Formula  Symmetry  Theory  Result
YAuSnSe3  Pnma  r2SCAN+rVV10  electrons per atom (filled shells, Y 4d) 1.8; electrons per atom (filled shells, Au 5d) 9.5; band centre from the valence band top (filled shells, Au 5d) -4.28 eV; electrons per atom (filled shells, Sn 5s) 1.8; band centre from the valence band top (filled shells, Sn 5s) -6.22 eV; electrons per atom (filled shells, Sn 5p) 1.9
Mn2Ti3Nb(PO4)6  R3  r2SCAN+U  shear modulus 51.7 GPa; Young's modulus 137 GPa; Poisson ratio 0.33; density 3.31 g/cm³; hydrostatic bulk modulus 130 GPa; universal anisotropy index 0.14
Rb2TiTeSe2  Cmcm  r2SCAN+rVV10  quadrupole coupling size (Ti) 14.7 MHz; highest NQR line (Ti) 3.00 MHz; field gradient Vzz (Te) 3.18 ×10²¹ V/m²; field gradient's asymmetry (Te) 0.16; field gradient Vzz (Se) 4.40 ×10²¹ V/m²; field gradient's asymmetry (Se) 0.98
Sr2NpO2N2  I4/mmm  DFT-r2SCAN  field gradient Vzz (Sr) -8.55 ×10²¹ V/m²; field gradient's asymmetry (Sr) 0.00; quadrupole coupling size (Sr) 63.1 MHz; highest NQR line (Sr) 10.5 MHz; field gradient Vzz (O) -1.27 ×10²¹ V/m²; field gradient's asymmetry (O) 0.00